Calculated properties

ScZrAl [P4/nmm] was studied in HISS, where its near-Fermi-level density of states (DOS, window half-width ≈ 0.2 eV) equals 0.464 states/eV per atom. Ti₃RhNi₂ intermetallic [No. 123] was studied in r2SCAN meta-GGA, where its near-Fermi-level density of states (DOS, window half-width ≈ 0.2 eV) equals 1.149 states/eV per atom.